First-principles data

Crystal & System & Theory & Remark & Lattice constant along the armchair axis [Å] & Lattice constant along the zigzag axis [Å] & Thickness between its outer atomic planes [Å] & Polar displacement of the metals along the armchair axis [Å] & In-plane 2D polarization [pC/m] & Electrostatic potential step (vacuum above minus below) [V] \\
\hline
an SnS-type monolayer of SnSiTe2 (Si and Te above, Sn and Te below) & relaxed from a polar start & PBEsol & not checked against measurements; another form is lower than the polar one & 4.448 & 4.267 & 2.95 & 0.272 & 300 & -0.474 \\